{"formula": "O2TeY2", "sg": "I4/mmm, tetragonal", "xc": "r2SCAN meta-GGA", "remark": "no self-trapped carrier was found", "electron self-trapping energy [eV]": 0.00, "self-trapping energy of an electron on a metal or metalloid [eV]": 0.00}
{"formula": "Fe2Ru4Y3", "sg": "P-1, triclinic", "xc": "r2SCAN meta-GGA", "magnetic moment [μB per atom]": 0.67}
{"formula": "Bi2O2S", "sg": "Pnnm, orthorhombic", "case": "(021) surface", "xc": "r2SCAN meta-GGA", "surface energy [J/m²]": 0.47}
{"formula": "zinc-blende AlP", "xc": "HSE06 with spin-orbit coupling where it matters, at 300 K", "density-of-states mass of the holes in HSE06 [mₑ]": 1.58}